| crystal | symmetry | case | functional | remark | ΔQ in the one-dimensional configuration coordinate diagram (+1/0) [amu^½ Å] | maximum atomic displacement between charge states +1 and 0 [Å] |
|---|---|---|---|---|---|---|
| monoclinic hafnium(IV) oxide | P21/c, no. 14 | B_Hf, net magnetization 2 μB (q = +1), 1 μB (q = 0) | HISS | it has rearranged away from the named sites; the same atoms are lower as another defect | 3.61 | 0.16 |